Simulation summary

Compound & System & Method & Remark & Result \\
\hline
low-density amorphous structure of InGaZnO$_{4}$ at 5.53 grams per cubic centimetre & Ga atom (bonded to 5 O; to 4 O without the defect; 2.43 Å from the defect) at interstitial H (charge -1; as a hydroxyl; nearest metals Ga at 2.4 Å, Zn at 2.5 Å, Zn at 2.5 Å, Zn at 2.9 Å and Ga at 3.1 Å) & HSE06 on r²SCAN geometries & such values missed their lab check; a learned potential made the glass; it may ionize in a larger cell; metals trap two of the electrons, and in HSE06 such forms are almost never as stable as charge +1; includes a lasting rearrangement of the glass & ⁷¹Ga quadrupolar coupling constant C_Q 18.9 MHz \\
H-Si(100) surface (2×1, 1 H on each dimer atom) & etch step (*Si)2(*SiH)SiH + HCl(g) → (*Si)2SiHCl + *SiH2 (HCl breaking the Si-Si dimer bond; biaxially strained by +2%), computational cell spanning 1.23 nm² in the surface plane & r²SCAN+rVV10 & - & outward dipole moment of the cell at the TS relative to the unreacted surface -0.45 e Å; Hirshfeld charge of the reacting Cl in the TS -0.25 e; Hirshfeld charge of the reacting H in the TS -0.04 e; change in surface-normal dipole per cell with products adsorbed vs. the pre-reaction surface (outward positive) -0.12 e Å \\
clean copper (111) surface & inhibitor layer of p-toluidine (bound by toluidine → C7H8N* + ½ H2), cell footprint 1.48 nm² & RPBE//r²SCAN+rVV10 & r2SCAN+rVV10 missed its lab check on layers' densities and losses & differential reaction energy per molecule between coverages of 0 and 0.7 nm⁻² 1.45 eV; differential reaction energy per molecule between coverages of 0.7 and 1.3 nm⁻² 1.55 eV; differential reaction energy per molecule between coverages of 1.3 and 2 nm⁻² 1.39 eV; differential reaction energy per molecule between coverages of 2 and 2.7 nm⁻² 0.95 eV; differential reaction energy per molecule between coverages of 2.7 and 3.4 nm⁻² 1.17 eV; differential reaction energy per molecule between coverages of 3.4 and 4 nm⁻² 1.99 eV \\
H-passivated Si(001)-2×1 & reaction GeCl2(g) + H* → GeHCl2* (insertion in a surface bond) at a surface Ge atom next to Ge, calculated in a cell of 2.36 square nanometers & HSE06-D3(BJ)//r²SCAN+rVV10 with a CCSD(T) cluster correction & not checked against measurements & E(pre-reaction complex) − E(surface) − E(gas-phase reactant) -0.60 eV; E$_{rxn}$ of the product vs. separated reactants -1.20 eV \\